Compound & Space group & Case & Functional & Remark & Formation enthalpy [eV per atom] \\
\hline
MoCr5 & Cmmm & - & PBEsol & - & 0.06 \\
Hf2 Nb4 Sc1 Zr1 & Cmm2, no. 35 & superlattice with a 1 + 1 repeat & PBEsol & - & 0.10 \\
Hf4 Mo1 & C2/m, no. 12 & - & BEEF-vdW & doubtful: it includes the strain energy of another functional's geometry & 0.03 \\
Al2 Co2 Ga2 Mn1 & P4mm, no. 99 & superlattice with a 1 + 1 repeat & PET-OMat-S (machine-learned potential) & - & -0.34 \\